Task: estimate the r2SCAN result for orthorhombic SnCu3 (space group Pmmn) (D0a structure, axes b < c < a, in shear on (001) along [010], other stresses relaxed).
Answer: distance between the Cu-Cu neighbours that the load stretches most (at 0% shear strain) 2.606 Å, distance between the Cu-Cu neighbours that the load stretches most (at 1.4% shear strain) 2.625 Å, distance between the Cu-Cu neighbours that the load stretches most (at 3.5% shear strain) 2.658 Å, distance between the Cu-Cu neighbours that the load stretches most (at 7% shear strain) 2.728 Å, distance between the Cu-Cu neighbours that the load stretches most (at 10.5% shear strain) 2.827 Å and distance between the Cu-Cu neighbours that the load stretches most (at 12.2% shear strain) 2.886 Å

Task: estimate the r2SCAN result for Ni solute occupying a host-atom site in the Σ5 (310)/[001] symmetric tilt GB of fcc Cu (one Ni atom per 0.20 nm² of boundary, pulled along its normal at 0 K with the lateral lattice held, 40-site bicrystal 3.6 Å across at its narrowest with boundaries 12 Å apart, strain counted from the clean bicrystal's length) (remark: the boundary hardly binds this guest, so it's unlikely to reach this coverage).
Answer: distance between the Cu-Cu neighbours that the load stretches most (at the highest stress) 4.25 Å, radius of the largest void, to the nearest nucleus (at the highest stress) 2.2 Å and largest lateral slip between neighbouring atoms (at the highest stress) 0.2 Å